the reaction SiF2I* → SiFI* + F* on Si-terminated TaSi2(10-12) / harmonic transition-state theory on RPBE//rev-vdW-DF2 / log10 of the rate constant of the forward reaction in s⁻¹ at 200 °C 6.2 / log10 of the rate constant of the forward reaction in s⁻¹ at 300 °C 7.3 / log10 of the rate constant of the forward reaction in s⁻¹ at 400 °C 8.1 / log₁₀(k_−1/s⁻¹), reverse step, per site with θ = 1 for each reacting adsorbate, T = 300 °C 10.5
the gas-phase dissociative ionization e⁻ + SnMe3(OAc) → SnMe2(OAc) + CH3⁺ + 2 e⁻ / r2SCAN-D4//ωB97X-D3(BJ) (remark: not checked against measurements) / 0 K thermochemical limit for the reaction 12.81 eV
freestanding ($\bar{1}$01)-oriented monoclinic ZrO$_2$ (P21/c) thin film with a thickness of 8 cation layers, 35 Å² surface cell, 3 O swapped for NH on each of the top and bottom faces / one-shot HSE06 on r2SCAN+rVV10 orbitals and geometries (remark: not checked against measurements; sensitive to the arrangement of H; the k-mesh can miss a band edge) / bulk-referenced electron affinity (average of the two surfaces) 0.89 eV
bare Ru(0001), surface Ru atom (bonded to 9 Ru, and to Cl and Ti of the adsorbate; 0.1 Å above the adsorbate-free surface's top heavy atom; one of 2 alike) beside the adsorbed product of the step TiCl3* → TiCl2* + Cl* (earlier: TiCl4 dissociates at its bond to Cl), coverage 0.99 per nm² / r2SCAN ΔSCF on r2SCAN+rVV10 geometries (remark: its lab check passed, but had no case like this; the product may have lower forms) / binding energy E$_b$ of the ruthenium 3d5/2 level with respect to the Fermi energy after calibration to one experimental line 279.74 eV / Ru 3d5/2 binding energy shift relative to the substrate peak -0.26 eV / Ru 3d5/2 core-level shift excluding final-state screening, relative to the same line of the substrate -0.20 eV / ΔBE_final(Ru 3d5/2) vs. substrate peak -0.06 eV
amorphous Al$_2$O$_3$ surface with an OH density of 7.2 nm⁻², ethanethiol adsorbed, slab cell with a surface area of 1.11 nm² / HSE06-D3(BJ)//r2SCAN+rVV10 (remark: not checked against measurements; one patch of a glass that a learned potential made; the slab has a lower form) / E$_{ads}$ of the molecule (negative = bound) -0.89 eV
diamond (carbon), Cl at a substitutional site (ClC), charge -2, spin 1/2, about Cs symmetry, nucleus: C with 4 C at 1.53 to 1.55 Å, 2.35 Å from the atom with the most spin / DFT-HSE06 / A$_{iso}$(¹³C) 16.4 MHz / ¹³C anisotropic hyperfine parameter b (A∥ = a + 2b) 1.23 MHz / atomic spin population (Voronoi partitioning) 0.015 electrons / integrated s spin density inside the atomic PAW sphere 0.002 electrons / local p-channel spin population (PAW-sphere projection) 0.004 electrons
one adsorbed Ir atom on a (110)-oriented Ta substrate compressed by 1.5% along both in-plane directions / DFT-PBEsol (remark: the same calculation in r2SCAN+rVV10 missed its lab check on metal adatoms) / adsorption energy referenced to the isolated gas-phase atom (negative if bound) -8.944 eV
[Si(OH)$_3$(H$_2$O)$_2$]⁺ in aqueous solution, trigonal-bipyramidal geometry, singlet state / B3LYP-D4/C-PCM with 12 explicit outer waters / mean bond length ⟨Si–OH⟩ 1.654 Å / average Si–O distance to the coordinated water molecules 1.867 Å / average number of H-bonds donated to outer-shell waters 6.7 / mean number of hydrogen bonds donated to the solute by outer-shell water molecules 3.3
Ge(GeH$_3$)(OH)$_2$-GeH$_3$ + HF reaction in water (Ge-Ge cleavage, Ge cluster model), 1 M etchant, 3 more waters treated explicitly, associative channel / ωB97M-V/SMD//B3LYP-D4 (remark: this method missed its lab check) / electronic energy of the exit-channel complex relative to the separated-reactant asymptote -50.3 kJ/mol
H-terminated Si(100)-(2×1), one H per surface dimer atom, reaction Si-H* + Si2H6 → Si-SiH3* + SiH4, slab cell with a surface area of 1.18 nm² / ωB97M-V//r2SCAN+rVV10 with a CCSD(T) cluster correction (remark: r2SCAN+rVV10 missed its lab check on barriers) / TS energy relative to separated reactants 2.19 eV
gaseous HfF3Cl, name: chlorotrifluorohafnium / binary-encounter-Bethe (BEB) theory on Hartree-Fock orbitals with an ωB97M-V threshold (remark: not checked against measurements; Hartree-Fock's electronic state may differ from DFT's) / σ$_{max}$ (total electron-impact ionization) 8.72 Å² / energy of the electron-impact ionisation cross-section maximum 99 eV
the reaction ring-C6* → chain-C6* on Al/Ni-terminated NiAl(110), chain-C6: a chain of bare carbon atoms, ring-C6: a ring of bare carbon atoms / harmonic transition-state theory on optB88-vdW//rev-vdW-DF2 (remark: the same calculation in rev-vdW-DF2 missed its lab check on barriers) / log10 of the rate constant of the forward reaction in s⁻¹ at 200 °C 6.2 / log10 of the rate constant of the forward reaction in s⁻¹ at 300 °C 7.5 / log10 of the rate constant of the forward reaction in s⁻¹ at 400 °C 8.5 / common logarithm of the rate constant of the back reaction in s⁻¹ at 300 °C -5.9
amorphous InGaZnO$_4$ (a-InGaZnO$_4$), In atom (bonded to 6 O; 2.62 Å from the defect) at interstitial H (charge +1; as a hydroxyl; nearest metals In at 2.4 Å, In at 2.6 Å, Ga at 2.9 Å, In at 3.0 Å and Ga at 3.1 Å) / HSE06 on r2SCAN geometries (remark: such values missed their lab check, which had only other elements; a learned potential made the glass) / ¹¹⁵In quadrupole coupling C_Q (eQV_zz/h) -217 MHz
the gas-phase reaction MnBr3 → MnBr2 + Br / PBE0-D3(BJ) / d(Mn-Br) to the leaving ligand in the reactant 2.289 Å / total Wiberg-Mayer bond order to the dissociating ligand 0.71 / relaxed force constant of the dissociating bond 192 N/m / q$_{Bader}$(leaving ligand) in the reactant -0.48 e / electronic dissociation energy with fragments kept at their geometries in the reactant 206 kJ/mol
clean Cu(111), reaction [C6H6N]* + Hf(MeCp)2Me(OMe) → Me* + [C6H6N]Hf(MeCp)2(OMe) (Hf(MeCp)2Me(OMe) = methoxo(methyl)bis(methylcyclopentadienyl)hafnium) at a full inhibitor layer of aniline (bound by aniline → C6H6N* + ½ H2; 5.4 per nm²), less one molecule per cell,, slab cell with a surface area of 1.48 nm² / r2SCAN+rVV10 (remark: not checked against measurements; a surface atom is drawn up, over an unknown barrier; the separated products may be too high) / overall reaction energy, separated reactants to separated products 1.95 eV
otherwise clean Si$_{0.75}$Ge$_{0.25}$(001)(2×1) of an unrelaxed epilayer lattice-locked to silicon, −1.0% biaxial strain, reaction H* + H* → H2(g) (recombinative desorption) at neighbouring atoms of two dimers in one row (Si-H and Si-H), lateral cell area of 2.36 nm² / RPBE//r2SCAN+rVV10 (remark: r2SCAN+rVV10 missed its lab check on barriers; one random arrangement of the alloy) / forward activation energy 1.76 eV / reverse activation energy from the adsorbed products 0.38 eV
B4 zinc oxide, Li-N pair (LiZn–NO), charge -1, C3v symmetry, local vibrational mode: the 2nd highest of 4, 2-fold degenerate, in a phonon gap / DFT-r2SCAN / kinetic energy distribution (KED) fraction for the most strongly contributing of 3 O atoms located 1.93 Å from the defect Li 0.15 / fraction of the mode's kinetic energy on an O atom 1.93 Å from the defect's Li (2nd largest fraction among 3 such atoms) 0.14 / mode kinetic energy fraction on the defect Li 0.12 / mode kinetic energy fraction on the defect N 0.12 / mode kinetic energy fraction on O at 1.93 Å from the defect Li atom (3rd highest value among 3 such neighbors) 0.07 / modal KE fraction (nearby Zn, maximum of 4 values) 0.04
an interstitial H2 molecule in amorphous In-Ga-Zn oxide (In:Ga:Zn = 1:4:1), mean over sites beside voids / HISS + transition-state theory with r2SCAN prefactors (remark: a learned potential made the glass; not checked against measurements) / log10 of the lowest-barrier hop rate per second for H$_2$ migration, charge 0, at 100 °C -3.4 / log10 of the lowest-barrier hop rate per second for H$_2$ migration, charge 0, at 250 °C 1.1 / log10 of the lowest-barrier hop rate per second for H$_2$ migration, charge 0, at 400 °C 3.6
Pca2₁ ZrO$_2$ with 6.25% Ce on the cation sites, (001) thin film, in-plane biaxial strain -1%, one Zr$_{30}$Ce$_2$O$_{64}$ quasirandom supercell, homogeneous ferroelectric switching along the polar/spacer layer-exchange path / DFT-PBEsol (remark: the same calculation in r2SCAN+rVV10 missed its lab check; real films switch at far lower fields) / intrinsic E$_c$ from the steepest slope of the path (forward) 8.2 MV/cm / E$_c$,int from the path's maximum slope, backward direction 8.2 MV/cm
(101) surface of α-cristobalite SiO$_2$ with a single-silanol density of 4.9 nm⁻², N atom (in C4H14HfN3; bonded to 2 H and Hf; accepting an H bond from O) of the adsorbed product of the step O-Hf(C5H5)(NMe2)2* + NH3 → O-Hf(NH2)(NMe2)2* + CpH (earlier: HfCp(NMe2)3 binds at O-H and loses NMe2 as HNMe2), coverage = 0.61/nm2 / HSE06 ΔSCF on r2SCAN+rVV10 geometries (remark: not checked against measurements; the product may have lower forms) / XPS chemical shift of N 1s vs. N bonded to 3 H in NH$_3$(g) -2.06 eV
transfer of one CH3C(CH2)CH3 ligand from adsorbed Rh(CH3C(CH2)CH3)Cl2 onto the Al/Rh-terminated RhAl(110) surface to leave adsorbed RhCl2 / RPBE//rev-vdW-DF2 (remark: no saddle, as the path falls straight to the products) / peak energy of the proposed reaction pathway with respect to the adsorbed reactant 0.16 eV
beta-gallium oxide [#12], Au at the Ga position (AuGa), energetically preferred configuration in each charge state / DD-r2SCAN (remark: not checked against measurements) / V$_{rel}$ (q = 0) 8.4 Å3 / dE_f/dε for biaxial strain in the (001) plane, tension positive, q = 0 -158 meV/% / formation energy change per unit tensile strain under [100] uniaxial stress, defect charge 0 16 meV/%
MgPd$_5$P [#123], monocrystalline with (100) top facet, current flow in the plane of that facet and normal to [010], zero surface specularity / r2SCAN + a Boltzmann size-effect model (remark: not checked against measurements; its bulk resistivity comes from a calculation that missed its lab check) / electrical resistivity at T = 295 K for a square cross-section interconnect line with 5 nm width 21.8 uOhm cm / electrical resistivity at T = 295 K for a square cross-section interconnect line with 10 nm width 15.6 uOhm cm / electrical resistivity at T = 295 K for a square cross-section interconnect line with 20 nm width 12.3 uOhm cm
molybdenum [#229], Li_Mo at the (112) CTB / DFT-r2SCAN / Bader charge on Li at the site closest to the fault plane 0.83 e / nearest-neighbour distance of Li at the site closest to the fault plane 2.734 Å / Q$_{Bader}$(Li), far from the fault 0.83 e / shortest bond length of Li in the bulk-like region away from the fault 2.739 Å / defect relaxation volume away from the fault, in the bulk-like region -2.7 Å3